compound, case, theory, remark, C_Q (e²qQ/h) of ¹⁷O [MHz]
amorphous InGaZnO4, "O atom (bonded to 3 In and 1 Ga; to 2 In and 1 Ga without the defect; 2.08 Å from the defect) at an O vacancy holding one H (charge +1; as H on metal; the missing O was bonded to 3 In and 1 Ga; nearest metals In at 1.9 Å, In at 2.1 Å, Ga at 2.4 Å, In at 2.4 Å and Ga at 3.3 Å)", HSE06 on r2SCAN geometries, such values missed their lab check; a learned potential made the glass; includes a lasting rearrangement of the glass, -1.12